compound, space group, system, method, result
MnO₈P₂SrZn, "P1̄, #2", -, DFT-HSE06, size of the largest magnetic moment inside any manganese atomic sphere 4.18 Bohr magnetons
RhRu₄Y₅, "P4/mmm, #123", -, DFT-r2SCAN, average Bader volume of Y 14.4 Å^3; average Bader volume of Ru 24.8 Å^3; average Bader volume of Rh 24.8 Å^3
NaO₆UV, "P2₁/c, #14", -, DFT-r2SCAN, 6d-projected electron count per U site in the occupied bands 1.7; occupied U 6d band center relative to the valence band maximum -3.38 eV; 5f-projected electron count per U site in the occupied bands 2.6; occupied U 5f band center relative to the valence band maximum -1.80 eV; 3d-projected electron count per V site in the occupied bands 2.9; occupied V 3d band center relative to the valence band maximum -3.38 eV
BaBiRhSb, "Cmcm, #63", -, r²SCAN+rVV10, elastic modulus c44 26.0 GPa; elastic modulus c55 26.7 GPa; elastic modulus c66 25.6 GPa
GaRh5S8, F-43m, -, DFT-r2SCAN, EFG tensor eigenvalue Vzz for Ga 0.46 ×10²¹ V/m²; Ga quadrupolar asymmetry parameter ηQ 0.00; magnitude of e²qQ/h at the Ga site 1.89 MHz; highest zero-field quadrupole resonance frequency of the Ga nuclei 0.946 MHz
C₈H₂₄AsInSi₂, "P1̄, #2", -, r²SCAN+rVV10, distance to the convex hull 79 meV/atom; cohesive energy per atom 3.89 eV per atom; ρ_calc 1.68 g/cm3
O₁₃S₂Te₂Yb₂, "P1̄, #2", -, DFT-r2SCAN, energy separation to the next valence band of the same spin 0.02 eV
AuLa₅Ru₂, "I4/mcm, #140", 99Ru Mössbauer spectroscopy, DFT-r2SCAN, ruthenium isomer shift referenced to metallic ruthenium 0.19 mm/s; Ru quadrupole coupling constant -0.32 mm/s; EFG tensor eigenvalue Vzz for Ru -4.15 ×10²¹ V/m²; Ru quadrupolar asymmetry parameter ηQ 0.43